ωB97M-V/C-PCM//B3LYP-D4 run on cleavage of the Si-N bond in SiH2(NH2)-NHSiH3 (a model cluster for hydrogen-rich silicon nitride or polysilazane) by aqueous H3PO4, 3 further explicit waters, etchant at 1 mol/L, associative path (remark: this method missed its lab check; probably overstates the barrier, as another protonated group would leave first; ωB97M-V's Si-N barriers are far below those from measured etch rates) finished: Gibbs energy barrier at 25 °C (largest rise from the reactants or any minimum reached first) = 45.1 kJ/mol, log10 of the Eyring rate per bond in s⁻¹ (25 °C, 1 mol/L of etchant) = 4.9
PBE0-D3(BJ)/SMD//B3LYP-D4 run on the aqueous cleavage of the Si-O bond of Si(OH)2F-OSi(OH)3 (a cluster model of SiO2) by OH⁻, 1 further explicit water, etchant at 1 mol/L, an alternative to the lowest path found, associative path (remark: this method missed its lab check; with so few waters the separated reactants lie too high, so the etchant seems too reactive) finished: Gibbs energy barrier at 25 °C (largest rise from the reactants or any minimum reached first) = 48.4 kJ/mol
LC-ωPBE-D3(BJ)/SMD//B3LYP-D4 run on Si-N cleavage reaction in the SiN_x wet etch by aqueous HF (model cluster Si(NH2)F2-N(SiH3)2), 3 further explicit waters, etchant at 1 mol/L, an alternative to the lowest path found, associative path (remark: this method missed its lab check; ωB97M-V's Si-N barriers are far below those from measured etch rates) finished: Gibbs energy barrier at 25 °C (largest rise from the reactants or any minimum reached first) = 39.4 kJ/mol
DLPNO-CCSD(T)/CBS//B3LYP-D4 plus ωB97M-V/SMD solvation run on the aqueous cleavage of the Si-Si bond of Si(SiH3)(OH)2-SiH3 (a cluster model of silicon) by two HF, 3 further explicit waters, etchant at 1 mol/L, its parts already together, associative path (remark: this method missed its lab check) finished: Gibbs energy barrier at 25 °C (largest rise from the reactants or any minimum reached first) = 86.9 kJ/mol, log10 of the Eyring rate per bond in s⁻¹ (25 °C, 1 mol/L of preassociated etchant) = -2.4
LC-ωPBE-D3(BJ)/SMD//B3LYP-D4 run on aqueous oxidation of the Si-Si bond of Si(OSiH3)(SiH3)2-SiH3 (a cluster model of silicon under its native oxide) by HO2⁻, 3 further explicit waters, etchant at 1 mol/L, multistep oxidation (remark: this method missed its lab check; rough, as its top isn't a saddle) finished: Gibbs energy barrier at 25 °C (largest rise from the reactants or any minimum reached first) = 34.9 kJ/mol, log10 of the Eyring rate per bond in s⁻¹ (25 °C, 1 mol/L of etchant) = 6.7
ωB97M-V/SMD//B3LYP-D4 run on oxidation by aqueous HOCl of the Si–Si bond in silicon modeled as a SiH(SiH3)2–SiH3 cluster, 3 further explicit waters, etchant at 1 mol/L, one-step oxidation (remark: this method missed its lab check) finished: Gibbs energy barrier at 25 °C (largest rise from the reactants or any minimum reached first) = 107.3 kJ/mol, log10 of the Eyring rate per bond in s⁻¹ (25 °C, 1 mol/L of etchant) = -6.0, log10 of the second-order Eyring rate constant per bond in L mol⁻¹ s⁻¹ (25 °C, dilute limit) = -6.0
r2SCAN-D4/SMD//B3LYP-D4 run on SiGe cluster model Si(GeH3)(SiH3)(OH)-H undergoing Si-H oxidation by aqueous HO2⁻, 3 further explicit waters, etchant at 1 mol/L, multistep oxidation (remark: this method missed its lab check) finished: Gibbs energy barrier at 25 °C (largest rise from the reactants or any minimum reached first) = 33.9 kJ/mol, log10 of the Eyring rate per bond in s⁻¹ (25 °C, 1 mol/L of etchant) = 6.9
ωB97M-V/C-PCM//B3LYP-D4 run on aqueous Mo-O scission with HF2⁻ as the etching species (MoO2(OH)-OMoO2OH cluster for MoO3), 3 further explicit waters, etchant at 1 mol/L, a path on which the metal first binds the new group (remark: this method missed its lab check; rough, as its top isn't a saddle; the metal has fewer neighbors than in many solids, so may react far more easily than its film; the metal may hold too few waters; ωB97M-V's barriers on metals are below measured ones; forms with a further bridge, which can be much lower, were left out) finished: Gibbs energy barrier at 25 °C (largest rise from the reactants or any minimum reached first) = 57.3 kJ/mol, log10 of the Eyring rate per bond in s⁻¹ (25 °C, 1 mol/L of etchant) = 2.8
ωB97M-V/C-PCM//B3LYP-D4 run on Si–Cl cleavage through HF-assisted water attack on SiCl2(OH)-Cl in aqueous solution, 3 further explicit waters, etchant at 1 mol/L, associative path (remark: this method missed its lab check) finished: Gibbs energy barrier at 25 °C (largest rise from the reactants or any minimum reached first, even off the path) = 55.5 kJ/mol, log10 of the Eyring rate per bond in s⁻¹ (25 °C, 1 mol/L of etchant) = 3.1
ωB97M-V/C-PCM//B3LYP-D4 run on the aqueous cleavage of the Si-O bond of Si(OH)2F-OSi(OH)3 (a cluster model of SiO2) by water (helped by H2PO4⁻), 3 further explicit waters, etchant at 1 mol/L, an alternative to the lowest path found, associative path (remark: this method missed its lab check) finished: Gibbs energy barrier at 25 °C (largest rise from the reactants or any minimum reached first) = 73.1 kJ/mol
ωB97M-V/C-PCM//B3LYP-D4 run on aqueous reaction Si(NHSiH3)2F-NHSiH3 + H2PO4⁻ (Si–N scission, SiN_x cluster model), 3 further explicit waters, etchant at 1 mol/L, associative path (remark: this method missed its lab check; ωB97M-V's Si-N barriers are far below those from measured etch rates) finished: Gibbs energy barrier at 25 °C (largest rise from the reactants or any minimum reached first) = 36.7 kJ/mol, log10 of the Eyring rate per bond in s⁻¹ (25 °C, 1 mol/L of etchant) = 6.4
ωB97M-V/C-PCM//B3LYP-D4 run on Si nitride Si-N bond cleavage by H3PO4 + H3O⁺ (Si(NHSiH3)2(OH)-NHSiH3 cluster, water as solvent), 3 further explicit waters, etchant at 1 mol/L, its parts already together, a second alternative to the lowest path found, associative path (remark: this method missed its lab check; ωB97M-V's Si-N barriers are far below those from measured etch rates) finished: Gibbs energy barrier at 25 °C (largest rise from the reactants or any minimum reached first) = 41.1 kJ/mol